With HSE06, on the structure from r2SCAN+U, we obtain for MnMg2F6 (space group No. 162) an electronic permittivity of 2.05.

Calculations on the (111) facet of SnGd (space group No. 63) with r2SCAN yield a surface energy of 0.84 J/m2.

With r2SCAN, we obtain for Au4Pd15Mn (space group No. 123) an energy of formation of -0.12 eV/atom.

With r2SCAN+rVV10, we obtain for GaSr3N3 (space group No. 176) a change of the mean refractive index with pressure of -0.25 10⁻³ per GPa, a largest stress-optic coefficient of 14.53 per TPa, a largest acousto-optic figure of merit for longitudinal sound of 5.15 10⁻¹⁵ s³/kg and a largest Brillouin figure n⁷p²/ρv of 368 10⁻⁹ m² s/kg.